When the etch step *AlCl2 + HCl(g) → *AlCl2-Cl + H (on 1 O) (HCl splitting its H-Cl bond; once the site has reacted with 2 HCl) on amorphous Al2O3 (bare surface) (at a site with one Al that starts bonded to O at 1.84, O at 1.87, O at 1.90, Cl at 2.12 and Cl at 2.39 Å, 1.11 nm² cell) is calculated with r2SCAN+rVV10 (remark: one patch of a glass that a learned potential made; charges from the smooth valence density), the total Bader charge of the atoms that came from the gas (at the transition state) is -0.07 e and the total Bader charge of the atoms that came from the gas (with the products adsorbed) is -0.11 e.

When an O atom (neighbours In at 2.09 Å (which has 5 O), In at 2.16 Å (6 O), In at 2.21 Å (5 O); 2.58 Å from the defect) at interstitial H (charge -1; as H on metal; nearest metals In at 1.7 Å, In at 2.0 Å, In at 3.0 Å, In at 3.3 Å and In at 3.4 Å) in indium gallium oxide (amorphous, 3 In per 1 Ga) is calculated with HSE06 on r2SCAN geometries (remark: such values missed their lab check; a learned potential made the glass; usually not the lowest form at this charge), the quadrupole coupling C_Q of ¹⁷O is 4.68 MHz and the field-gradient asymmetry η is 0.43.

We ran hybrid DFT (HSE06) on a platinum-for-aluminum substitution (Pt_{Al}) in wurtzite aluminum nitride (space group P63mc, No. 186) (charge -2, spin 1/2, about C1 symmetry, nucleus: Al with 4 N at 1.80 to 1.91 Å, 3.0 Å from the atom with the most spin) (remark: the isotropic part lacks core polarization) and found that its isotropic ²⁷Al hyperfine coupling a is 18.5 MHz and its axial ²⁷Al hyperfine coupling b (A∥ = a + 2b) is 1.63 MHz.

We ran hybrid DFT (HSE06) on Hf on In's site next to interstitial F in InGaZnO4 (space group P2/m) (with its cations ordered, on the In site with 6 O neighbours at a mean 2.19 Å, net spin 1 μB at charge +1 and 0 μB at charge 0, in a metastable form at charge +1) (remark: from an extrapolated curve; such barriers missed their lab check, and real ones can be far lower) and found that its classical capture barrier from the configuration-coordinate curves (hole capture at charge 0) is 0.10 eV.